formula & space group & system & method & remark & surface energy σ [J/m^2] \\
\hline
ScPdIn₂ & C2/m, no. 12 & (110) facet, 11.2 Å thick & HSE12 & doubtful: it includes the strain energy of another functional's geometry & 1.1 \\
BiF₂Cl & Cmcm, no. 63 & (001) facet, 14.3 Å thick & HSE06 & - & 0.2 \\
Ba₃In₂Ge₂ & Immm, no. 71 & (100) facet, 11.2 Å thick & PET-OMat-S (machine-learned potential) & - & 0.5 \\
Cu₂GeS₃ & Cmc2₁, no. 36 & (110) facet, 11.1 Å thick & HISS & doubtful: it includes the strain energy of another functional's geometry & 0.4 \\
Pt6Ni5P & Immm & (001) surface, 11.5 Å film & SevenNet-l3i5 (machine-learned potential) & - & 1.7 \\
ZrNbAlC & P-3m1, no. 164 & (11-20) facet, 8.0 Å thick & r2SCAN+rVV10+SOC & - & 2.5 \\
TiTa₂NbC₄ & P4/mmm, no. 123 & (110) facet, 8.8 Å thick & r2SCAN+SOC & doubtful: it includes the strain energy of another functional's geometry & 1.6 \\
Ga₃N₂P & P31m, no. 157 & (10-10) facet, 15.3 Å thick & PET-OMat-S (machine-learned potential) & - & 0.4 \\
Hf₃MoRu₂ & P4/mmm, no. 123 & (110) facet, 9.1 Å thick & r2SCAN+SOC & doubtful: it includes the strain energy of another functional's geometry & 2.5 \\
BaAg2GaSn & P4/nmm & (100) surface, 4.7 Å film & CHGNet 0.3.0 (machine-learned potential) & - & 0.3 \\
Y₂NiZnO₆ & R-3, no. 148 & (11-20) facet, 10.9 Å thick & HISS & doubtful: it includes the strain energy of another functional's geometry & 1.3 \\
Lu₂O₃ & R-3c, no. 167 & (0001) facet, 9.8 Å thick & MACE-MPA-0 (machine-learned potential) & - & 1.5 \\